Calculated properties

Task: estimate the rev-vdW-DF2 result for the reaction SiHCH3* → CH3* + SiH* on Si/Ti-terminated C54-TiSi2(131) (axes a < b < c) (remark: this method missed its lab check).
Answer: activation energy from the adsorbed reactant 0.75 eV

Q: What does RPBE on r2SCAN+rVV10 geometries give for a SrRuO3/t-PbTiO3 (P4mm)/SrRuO3 (001) junction with SrO-terminated electrodes at zero bias (short circuit) (17 cation planes thick, ending in TiO2, cubic perovskite SrRuO3 strained to fit the film, abrupt single-domain model, with Hf in place of all the outermost cations at its top interface, polarized toward the top interface) (remark: not checked against measurements; sensitive to spin; a band edge is near the Fermi level in r2SCAN+rVV10, so carriers may spill into the film)?
A: The out-of-plane electric field in the film (negative when opposite to the polarization) is -4.2 MV/cm.

Task: estimate the r2SCAN with HSE06 band edges result for the point defect K_{Ge} in tetragonal GeSi3 [P-4m2, #115] (chemically ordered alloy) (remark: this method missed its lab check).
Answer: acceptor ionization energy (0/−1) 0.64 eV and (0/−1) CTL below the CBM 0.28 eV

Q: What does DFT-r2SCAN give for an O atom (bonded to 1 Ga and 3 Zn; to 1 In, 1 Ga and 2 Zn without the defect; 2.59 Å from the defect) at interstitial H (charge -1; as H on metal; nearest metals In at 1.8 Å, Zn at 1.9 Å, Zn at 2.1 Å, Zn at 2.3 Å and In at 3.2 Å) in amorphous InGaZnO4 (cooled at 3 K/ps) (remark: such values missed their lab check; a learned potential made the glass; usually not the lowest form at this charge; includes a lasting rearrangement of the glass)?
A: The ¹⁷O NMR quadrupolar coupling parameter C_Q is 2.78 MHz and the asymmetry parameter η of the electric field gradient tensor is 0.70.

Task: estimate the r2SCAN+rVV10 result for gadolinium- and silicon-doped Pca2_1 ZrO2 with the two dopants on 6.25% and 3.12% of the cation sites respectively and 1.56% of the O sites vacant for charge compensation (zero stress, one Zr29Gd2SiO63 special quasirandom structure (SQS)) (remark: not checked against measurements).
Answer: unit-cell edge length a 5.274 angstrom, unit-cell parameter b 5.084 angstrom and unit-cell dimension along the c axis 5.109 angstrom

Task: estimate the r2SCAN+rVV10//rev-vdW-DF2 result for the reaction Al(N(CH3)2)2Cl* → Al(N(CH3)2)2* + Cl* on Al/Ni-terminated NiAl(110) (remark: this method puts whole depositions too far uphill).
Answer: reaction energy for separately adsorbed reactants and products 0.65 eV

Q: What does r2SCAN ΔSCF on r2SCAN+rVV10 geometries give for a C atom (in C12H30HfN3; bonded to 3 H and C; one of 6 alike) of the adsorbed product of the step O-H* + Hf(NEt2)4 → O-Hf(NEt2)3* + HNEt2 on hydroxylated (-111) surface of monoclinic HfO2 with 2.3 terminal and 2.3 bridging OH groups per nm² (coverage = 0.76/nm2) (remark: its lab check passed, but had no case like this; the product may have lower forms)?
A: The binding energy E_b of the carbon 1s level with respect to the vacuum level of the surface without adsorbates (calibrated to one measured line) is 289.65 eV.

Q: What does r2SCAN+rVV10 give for Al(acac)3 adsorbed on hydroxylated α-Al2O3(0001), with 15.3 bridging OH per nm² (coverage 0.73 per nm², intact)?
A: The shortest donor-H-to-acceptor distance in O-H···O hydrogen bonds from the surface is 2.08 angstrom, the largest Al-O bond length change upon adsorption is 0.022 angstrom, the largest C-O bond length change upon adsorption is 0.014 angstrom and the largest Δd(C-C) on adsorption is -0.012 angstrom.